crystal	system	functional	remark	solution energy (taking up bixbyite Gd2O3 and giving off monoclinic HfO2) [eV per Gd]	change on doping in the vacuum-level step (face near the dopants minus far face) [eV]
freestanding (001)-oriented monoclinic HfO2 (P21/c) thin film with a thickness of 6 cation layers	2×1 cell, bare, doped with 2 Gd for Hf and 1 O vacancy per 53 Å² cell, dopants in the outermost cation layer	LDA on r2SCAN+rVV10 geometries	not checked against measurements; includes a lasting rearrangement of the host	-0.496	-1.17